K atom dissolved interstitially in amorphous ZrO2, charge +1, mean over cells | HSE06 on r2SCAN geometries (remark: not checked against measurements; a learned potential made the glass; a lower path may be missing) | barrier to diffuse 10 Å from its lowest-energy site 3.63 eV
amorphous gallium zinc oxide (Ga:Zn = 5:1 in atomic ratio) with interstitial oxygen, at a site where it rests at charge 0 as a peroxide ion, with O bonded to Ga at 1.82 Å, and O bonded to Zn at 1.92 Å, Ga at 1.92 Å | DD-PBE0 (remark: a learned potential made the glass; not checked against measurements, and a related check on crystals missed; a single hole may be bound too weakly; one site in one model) | effective U parameter (correlation energy) -0.39 eV
wet-etch step in which HF in water breaks the Si-Ge bond of the SiGe cluster model Si(GeH3)2(OH)-GeH3, 3 further explicit waters, etchant at 1 mol/L, associative path | PBE0-D3(BJ)/SMD//B3LYP-D4 (remark: this method missed its lab check; in ωB97M-V/SMD it lies below a neighboring minimum, so is no barrier from that side) | Gibbs energy change at 25 °C on going from the separated reactants to transition state 1 (Si-F formation accompanied by 2 H transfers) 58.0 kJ mol⁻¹ | Gibbs free energy of TS3 (2 H transfers) relative to the separated reactants at 25 °C 58.2 kJ mol⁻¹
Ru (0001), bare, reaction toluidine → C7H8N* + H* (by C-H scission; toluidine = p-toluidine), 1.01 nm² cell, gas at 10 Pa | transition-state theory on rev-vdW-DF2//r2SCAN+rVV10 (remark: this method missed its lab check on sticking probabilities; assumes that the H is carried off) | log10 of the site-normalized net reaction rate in s⁻¹ at 150 °C, with competing channels neglected 4.3 | log10 of the site-normalized net reaction rate in s⁻¹ at 250 °C, with competing channels neglected 4.3 | log10 of the site-normalized net reaction rate in s⁻¹ at 350 °C, with competing channels neglected 4.3 | log10 of the site-normalized net reaction rate in s⁻¹ at 450 °C, with competing channels neglected 4.3
amorphous phase of In-Ga-Zn-O with 1:1:2 cation stoichiometry, hydroxyl's O at interstitial H (charge +1) | r2SCAN with half a core hole (remark: such values missed their lab check; a learned potential made the glass; some sites include a lasting rearrangement of the glass) | O K-edge XAS centroid (528–548 eV, 1 eV broadening, calibrated to the measured ZnO peak), averaged over the 4 sites bonded to 2 In and 1 Zn 539.74 eV | O K-edge XAS centroid (528–548 eV, 1 eV broadening, calibrated to the measured ZnO peak), averaged over the 3 sites bonded to 1 In and 2 Zn 539.99 eV | average defect-induced shift in the oxygen K-edge absorption onset over 16 sites, each referenced to the same atom without the defect 2.15 eV | O K-edge absorption onset shift relative to the same atom without the defect, minimum over 16 sites 1.71 eV | O K-edge absorption onset shift relative to the same atom without the defect, maximum over 16 sites 2.54 eV | spread (1 s.d.) of the X-ray absorption onset shift at the oxygen K edge among 16 sites 0.24 eV
Si(100)-(2×1) with H-Si-Si-H surface dimers (one H per dimer atom), (cyclopentadienyl)tris(dimethylamido)hafnium adsorbed, 1.18 nm² cell, gas at 10 Pa | transition-state theory on optB88-vdW//r2SCAN+rVV10 (remark: not checked against measurements) | log10 θ_eq of the intact molecule at 250 °C, neglecting reactions -7.5
amorphous InGaZnO4 of low density (5.53 g/cm³), O atom (bonded to 2 In and 1 Ga; 3.35 Å from the defect) at an O vacancy holding one H (charge +1; as H on metal; the missing O was bonded to 1 In and 2 Ga; nearest metals Ga at 1.7 Å, In at 2.2 Å, Ga at 2.5 Å, Zn at 3.0 Å and Ga at 3.5 Å) | DFT (r2SCAN) (remark: not checked against measurements; a learned potential made the glass; without the cell's charged background, about 0.2 eV higher per unit of positive charge; with the core hole its sign may differ) | O 1s binding energy shift in the initial-state approximation, relative to the O mean in the pristine film 0.07 eV | change in the atom's initial-state O 1s binding energy on introducing the defect 0.02 eV
a free-standing (010) film of 6 cation layers cut from antipolar orthorhombic (Pbca) HfO2, indexed on a 10.0 × 5.2 × 5.0 Å cell, in-plane lattice relaxed, with areas as cut, bare | r2SCAN+rVV10 (remark: not checked against measurements) | mean bond distance from surface O to its 2 nearest-neighbor cations 1.96 Å | mean Bader charge q_B of μ_2-O at the surface -1.21 e | mean bond distance from surface O to its 3 nearest-neighbor cations 2.09 Å | mean Bader charge q_B of μ_3-O at the surface -1.32 e | mean bond distance from surface O to its 4 nearest-neighbor cations 2.26 Å | mean Bader charge q_B of μ_4-O at the surface -1.38 e
adsorbed CHCHCCC on Ni/Si-terminated NiSi(111) | RPBE//rev-vdW-DF2 (remark: the same calculation in rev-vdW-DF2 missed its lab check) | E_f (vs. CH4(g), H2(g)) 8.53 eV
threefold-coordinated Si atom bonded to two Si and one O, close to the Al2O3/Si(001) interface, 0.6 Å into the Si from interface 1, the upper (001) face of Si against Al2O3, total charge 0, reaction: Si-H + H′2 → Si-H′ + HH′ | r2SCAN + harmonic transition-state theory (remark: one path at one site in one model; only H's modes are counted; no tunnelling; the same calculation in HSE06 missed its lab check) | deuterium kinetic isotope effect (k_H/k_D) on the forward rate constant at 125 °C 2.3 | deuterium kinetic isotope effect (k_H/k_D) on the forward rate constant at 400 °C 2.1 | reverse H/D kinetic isotope effect at 125 °C 2.3 | reverse H/D kinetic isotope effect at 400 °C 2.1
gas-phase dissociation RuCp(CO)2 → Ru(CO)2 + Cp | ωB97M-V//ωB97X-D3(BJ) (remark: not checked against measurements) | 0 K bond dissociation energy 4.16 eV
polar orthorhombic (space group No. 29) Hf0.5Zr0.5O2 co-substituted with Al (3.12% of cation sites) and Y (3.12% of cation sites) plus compensating O-site vacancies (1.56% of O sites), stress-free, one quasi-random Hf15Zr15AlYO63 cell | r2SCAN+rVV10 (remark: not checked against measurements) | cell parameter a 5.255 Å | unit-cell parameter b 5.049 Å | lattice constant c 5.080 Å
Rh deposition on an Rh(111) substrate by thermal ALD with sequential exposures to Rh(CH2CHCH2)(CO)2 and then CH3OH, doses: 10 Pa for 2 s then 100 Pa for 10 s, with 5 s purges | a mean-field microkinetic model on RPBE//rev-vdW-DF2 (worse than guessing on published processes) (remark: this model missed its lab check; the model has no sink for the precursor's carbon, so any that stays limits growth; no growth of Rh, with solid C favoured; that may be false, as this functional puts deposition too far uphill) | net number of Rh atoms deposited per unit area per cycle at 100 °C 0.00 atoms/nm²
Co (0001), bare, reaction Ru(tmm)(CO)3 → C7H5O3Ru* + H* (by C-H scission; Ru(tmm)(CO)3 = tricarbonyl(trimethylenemethane)ruthenium) at a full inhibitor layer of (dimethylamino)trimethylsilane (bound by SiMe3(NMe2) → SiC5H14N* + ½ H2; 2.0 per nm²), 1.47 nm² cell | r2SCAN+rVV10 (remark: not checked against measurements; the inhibitors move aside, over an unknown barrier) | final-state energy with products adsorbed, relative to reactants at infinite separation -1.54 eV
bcc-Mo(110)/hcp-Ru(0001)/bcc-Mo(110) trilayer with 4 atomic layers of Ru, listed from the bottom up, matched at 14:15:14 surface cells, strained by up to 1.8%, each crystal's close-packed rows turned from the last one's by 11° then 11° | LAK + Landauer transport (remark: the same calculation in r2SCAN missed its lab check on sharp joins of pure metals; an idealized interface) | specific resistance (resistance × area) 1.41 fΩ m² | R̄ 61.4 % | area-normalised Landauer conductance, G/A 0.4355 ×10¹⁵ S/m²
surface reaction CN(a) → C(a) + N(a) on the Ir(211) facet | harmonic transition-state theory on optB88-vdW//rev-vdW-DF2 (remark: the same calculation in rev-vdW-DF2 missed its lab check on barriers) | log10 of the forward rate constant in s⁻¹ at 200 °C 0.9 | log10 of the forward rate constant in s⁻¹ at 300 °C 3.0 | log10 of the forward rate constant in s⁻¹ at 400 °C 4.5 | log10 of the reverse rate constant in s⁻¹ at 300 °C, per site at unit coverages 1.5
diffusion of the Sc vacancy in bulk Al3Sc | DFT (r2SCAN) (remark: this method missed its lab check) | migration energy barrier 3.87 eV
HfO2/SiO2 on Si0.75Ge0.25(001) pseudomorphically strained to Si, Si atom (bonded to 3 O at 1.61 to 1.66 Å and 1 Si at 2.52 Å; 1.2 Å from the defect's centre; 2.4 Å into the amorphous SiO2 from the Si0.75Ge0.25/SiO2 interface at the channel's upper face) at an O vacancy (charge 0; 2.2 Å into the amorphous SiO2 from the Si0.75Ge0.25/SiO2 interface at the channel's upper face) in a stack | r2SCAN ΔSCF on HSE06 geometries (remark: atoms' shifts narrowly missed their lab check; one small model of the interface; the alloy is an ordered stand-in; the frozen core made Si's shifts 12% too large in test molecules; includes this model's interface dipole) | Si 2p XPS chemical shift relative to the average binding energy inside defect-free Si0.75Ge0.25 3.06 eV
t-ZrO2:Sc (P42/nmc) with 6.25% Sc on the cation sublattice and 1.56% charge-compensating V_O on the O sublattice, clamped to the polar phase's (111) plane at -2% biaxial strain, in its own lowest orientation, one quasi-random Zr30Sc2O63 cell | DFT (LDA) (remark: not checked against measurements) | smallest of the three pseudocubic lattice parameters 5.010 Å | intermediate edge length of the pseudocubic cell 5.015 Å | largest pseudocubic lattice parameter 5.091 Å
nucleophilic cleavage by F⁻ of the Si–N bond in the Si(NH2)3-NH2 cluster model of Si3N4 in aqueous media, 3 further explicit waters, etchant at 1 mol/L, associative path | DLPNO-CCSD(T)/CBS//B3LYP-D4 plus ωB97M-V/SMD solvation (remark: this method missed its lab check; the change with temperature is unreliable; ωB97M-V's Si-N barriers are far below those from measured etch rates) | log10 k (Eyring, per bond, k in s⁻¹, 80 °C, 1 M etchant) -0.8
the gas-phase reaction MoF6 + cyclo[NHSiH2NHSiH2] → Mo(cyclo[NSiH2NHSiH2])F5 + HF, second reactant: a molecular model of a silazane ring of two Si; surface modeled: silicon nitride | r2SCAN-D4//ωB97X-D3(BJ) (remark: not checked against measurements; a structure keeps a stray imaginary mode) | enthalpy of reaction at 298 K 13.1 kJ mol⁻¹
wurtzite-type GaN with magnesium substituted on 4.17% and silicon on 4.17% of the cation sites, stress-free, one quasi-random Ga44Mg2Si2N48 cell, lowest unconstrained path found for polarization reversal in 48 formula units | r2SCAN+rVV10 (remark: not checked against measurements) | polarization reversal barrier 119.2 meV per formula unit
dissociative (e,2e) reaction of gas-phase Mo(O)H2 leading to neutral Mo(O)H and the H⁺ ion | B2GP-PLYP-D3(BJ)//ωB97X-D3(BJ) (remark: not checked against measurements) | 0 K thermochemical threshold energy 16.50 eV
polar orthorhombic ZrO2 (S.G. 29, Pca21), 4.69% O site vacancies, uncompensated, stress-free, Zr32O61 cell, single domain, axis 1 the long one and 3 along the polarization as counted from fluorite | DFT-PBEsol (remark: not checked against measurements) | piezoelectric strain constant d33 -5.8 pm/V | piezoelectric strain constant d31 -0.7 pm/V | piezoelectric strain constant d32 -2.7 pm/V | piezoelectric strain constant d15 -2.6 pm/V | piezoelectric strain constant d24 9.2 pm/V | effective thin-film piezoelectric constant d33,f, clamped in plane, along c -7.02 pm/V